Formula	Space group	Case	Method	Remark	Result
alpha-Mg2V2O7	P21/c	Mg vacancy, site 4e at 0.31 0.11 0.18, in the growth that favours it most	r²SCAN with HSE06 band edges	-	formation energy (EF = Eg/2) 2.66 eV
ytterbium ruthenate pyrochlore (110) surface	-	top layer YbRuO3, then 2 O and, on the other side, top layer 2 O, then YbRu	DFT (r2SCAN)	-	surface energy averaged over both terminations 1.56 J m-2; mean tensile surface stress τ (in-plane average) 1.3 N/m
LiMg2InSe4	Pmn21	selenium vacancy (VSe), site 4b, x/a = 0.25, y/b = 0.33, z/c = 0.12	r²SCAN+rVV10 with HSE06 band edges	further charges may be stable	(2+/0) thermodynamic transition level above the valence band edge 1.33 eV; (2+/0) thermodynamic transition level below the conduction band edge 1.78 eV
calcium scandate	Cmcm	interstitial oxygen (O_i), growth conditions most conducive to defect formation	r²SCAN with HSE06 band edges	-	formation energy at the VBM for charge state +2 1.88 eV; formation energy at the VBM for charge state +1 1.90 eV; formation energy at the VBM for charge state 0 2.62 eV; formation energy at the VBM for charge state -1 6.17 eV; formation energy at the VBM for charge state -2 8.43 eV